According to optB88-vdW//rev-vdW-DF2, *HCO → *CH + *O on Al3Ti(110) (Al-terminated) (remark: not checked against measurements) has a ΔE_rxn (species adsorbed separately) of -2.09 eV.
According to ωB97M-V//r2SCAN+rVV10, the reaction [C2F3O2]* + Hf(NMe2)4 → NMe2* + [C2F3O2]Hf(NMe2)3 (Hf(NMe2)4 = tetrakis(dimethylamido)hafnium) at a full inhibitor layer of CF3COOH (bound by CF3COOH + OH* → C2O2F3* + H2O; 3.4 per nm²) on amorphous SiO2 with 4.1×10¹⁴ OH/cm² (surface cell area 1.45 nm²) (remark: not checked against measurements; one patch of a glass that a learned potential made; the separated products may be too high; the slab has a lower form) has an overall reaction energy, separated reactants to separated products of -1.11 eV.
According to optB88-vdW//rev-vdW-DF2, MoI2* → MoI* + I* on Mo(111) (remark: this method puts whole depositions too far uphill) has a ΔE_rxn (species adsorbed separately) of -0.05 eV.
According to RPBE//r2SCAN+rVV10, the etch step H(g) → H (on the site's neighbour Si), with none of the surface's bonds parted (the first reaction of H• near the Si-Si back bond of (*O)(*Si)(*SiH)SiH; O inserted in one of its back bonds) on hydrogen-passivated Si(100)-2×1 surface with one hydrogen atom on each dimer atom (cell area 1.18 nm²) (remark: not checked against measurements) has a reaction energy from separated reactants to product of -0.81 eV.
At the r2SCAN+rVV10//rev-vdW-DF2 level, (CH3)2NNH2* → CH3N(CH2)NH2* + H* on Ir(111) (remark: not checked against measurements) shows a ΔE_rxn (species adsorbed separately) of -0.52 eV.
According to optB88-vdW//r2SCAN+rVV10, the reaction N-H* + Ru(tmm)(CO)3 → N-Ru(CO)3(tmm·H)* (Ru(tmm)(CO)3 = tricarbonyl(trimethylenemethane)ruthenium) at a full inhibitor layer of acetic acid (bound by AcOH + NH2* → C2H3O2* + NH3; 4.3 per nm²), less one molecule per cell, on amorphous Si3N4 with 4.3×10¹⁴ cm⁻² NH2 and 4.3×10¹⁴ cm⁻² NH (surface cell area 1.16 nm²) (remark: not checked against measurements; its edge-sharing tetrahedra may be unusually reactive; one patch of a glass that a learned potential made; the slab has a lower form) has a final-state energy with products adsorbed, relative to reactants at infinite separation of 0.24 eV.
According to optB88-vdW//rev-vdW-DF2, the loss of one H atom from adsorbed CNC(CH3)NC to the Rh(111) surface, leaving CNC(CH2)NC* and H*, at an oxygen precoverage of 9.9 atoms per nm² (supercell area of 1.01 nm²) (remark: not checked against measurements; the layer rearranges into a higher form than its reference, and a lower one may exist; the search may have missed a lower arrangement of the layer) has a ΔE_rxn (species adsorbed separately) of 1.11 eV.
According to r2SCAN+rVV10, the reaction [C6H17N2Si]* + Ru(cymene)(chd) → [C6H17N2Si]Ru(cymene)* + chd (Ru(cymene)(chd) = (1,3-cyclohexadiene)(p-cymene)ruthenium) at a full inhibitor layer of bis(dimethylamino)dimethylsilane (bound by SiMe2(NMe2)2 → SiC6H17N2* + ½ H2; 1.9 per nm²) on clean Ru(0001) (surface cell area 1.57 nm²) (remark: not checked against measurements) has an overall reaction energy, separated reactants to separated products of 2.69 eV.
At the rev-vdW-DF2 level, SiF2* → SiF* + F* on the Si-terminated (10-11) surface of hexagonal MoSi2 (remark: not checked against measurements) shows a ΔE_rxn (species adsorbed separately) of 0.07 eV.
At the RPBE//rev-vdW-DF2 level, the reaction Ni(EtCp)2* → Ni(EtCp)* + (EtCp)* on Si-terminated NiSi2(111) (remark: this method puts whole depositions too far uphill) shows a ΔE_rxn (species adsorbed separately) of -1.41 eV.
According to r2SCAN+rVV10, the reaction C4H7O2* + H* → C3H8 + CO2* at a full inhibitor layer of butanoic acid (bound by nPrCOOH + OH* → C4H7O2* + H2O; 5.0 per nm²) on amorphous HfO2 with 6.7×10¹⁴ OH/cm² (surface cell area 1.19 nm²) (remark: this method missed its lab check on layers' densities and losses; a product that is written as adsorbed lies loose; one patch of a glass that a learned potential made; other bonds change too) has an energy change of reaction, with the products still adsorbed of 1.39 eV, a reaction energy including product desorption of 1.84 eV and a byproduct desorption energy, E_des of 0.45 eV.
At the r2SCAN+rVV10//rev-vdW-DF2 level, WHCl5* → WCl5* + H* on W(110) (remark: this method puts whole depositions too far uphill; a pose with a barely broken bond is lower) shows a ΔE_rxn (species adsorbed separately) of -1.26 eV.